DFT results

Nb₃AsN (Cmcm, #63) | r2SCAN | magnitude of the N quadrupole coupling constant: 0.950 MHz | N NQR frequency ν_NQR (highest line): 0.722 MHz
SrMg₂V₂O₈ (I4₁cd, #110) | r2SCAN | magnitude of the Mg quadrupole coupling constant: 2.90 MHz | Mg NQR frequency ν_NQR (highest line): 0.777 MHz | V-site Vzz: -1.94 ×10²¹ V/m² | ηQ(V): 0.46 | magnitude of the V quadrupole coupling constant: 2.44 MHz | V NQR frequency ν_NQR (highest line): 0.512 MHz
Ti₂PdCu (P4/mmm, #123) | r2SCAN | magnitude of the Pd quadrupole coupling constant: 58.1 MHz | Pd NQR frequency ν_NQR (highest line): 17.4 MHz | Cu-site Vzz: -2.19 ×10²¹ V/m² | ηQ(Cu): 0.00 | magnitude of the Cu quadrupole coupling constant: 11.7 MHz | Cu NQR frequency ν_NQR (highest line): 5.84 MHz
Pd2Pt5Bi (Pbam) | r2SCAN | magnitude of the Bi quadrupole coupling constant: 116 MHz | Bi NQR frequency ν_NQR (highest line): 18.1 MHz
CaLa₄Se₅ (I4/m, #87) | r2SCAN+rVV10 | magnitude of the La quadrupole coupling constant: 5.65 MHz | La NQR frequency ν_NQR (highest line): 1.19 MHz
KCa₂ReN₄ (Pmn2₁, #31) | r2SCAN | magnitude of the Ca quadrupole coupling constant: 3.25 MHz | Ca NQR frequency ν_NQR (highest line): 0.686 MHz | Re-site Vzz: 9.32 ×10²¹ V/m² | ηQ(Re): 0.49 | magnitude of the Re quadrupole coupling constant: 437 MHz | Re NQR frequency ν_NQR (highest line): 126 MHz
Ba2LuNpO6 (Fm-3m) | r2SCAN+U | magnitude of the Lu quadrupole coupling constant: 102 MHz | Lu NQR frequency ν_NQR (highest line): 21.8 MHz | O-site Vzz: 0.69 ×10²¹ V/m² | ηQ(O): 0.64 | magnitude of the O quadrupole coupling constant: 0.426 MHz | O NQR frequency ν_NQR (highest line): 0.120 MHz
GeS2 (Ibam) | r2SCAN+rVV10 | magnitude of the S quadrupole coupling constant: 29.0 MHz | S NQR frequency ν_NQR (highest line): 15.3 MHz
SrNi₃(CO₃)₄ (R32, #155) | r2SCAN+U | magnitude of the Ni quadrupole coupling constant: 4.27 MHz | Ni NQR frequency ν_NQR (highest line): 2.13 MHz
CaNi₃(CO₃)₄ (R32, #155) | r2SCAN+U | magnitude of the Ni quadrupole coupling constant: 2.72 MHz | Ni NQR frequency ν_NQR (highest line): 1.36 MHz
SrCaCu3 (Cmcm) | r2SCAN | magnitude of the Ca quadrupole coupling constant: 0.925 MHz | Ca NQR frequency ν_NQR (highest line): 0.198 MHz
Pd₂CuZn₃ (P4/mmm, #123) | r2SCAN | magnitude of the Cu quadrupole coupling constant: 1.70 MHz | Cu NQR frequency ν_NQR (highest line): 0.851 MHz
Cs7Nb(SO4)6 (R-3) | r2SCAN | magnitude of the S quadrupole coupling constant: 10.2 MHz | S NQR frequency ν_NQR (highest line): 5.12 MHz
CoNi₅Cu₂ (I4/mmm, #139) | r2SCAN | magnitude of the Cu quadrupole coupling constant: 0.499 MHz | Cu NQR frequency ν_NQR (highest line): 0.249 MHz
Ba₂GaGeTe₅ (Cmc2₁, #36) | r2SCAN+rVV10 | magnitude of the Ge quadrupole coupling constant: 29.7 MHz | Ge NQR frequency ν_NQR (highest line): 4.95 MHz
KBaPO₄ (Pnma, #62) | r2SCAN | magnitude of the Ba quadrupole coupling constant: 40.4 MHz | Ba NQR frequency ν_NQR (highest line): 21.9 MHz | P-site Vzz: 0.29 ×10²¹ V/m² | ηQ(P): 0.26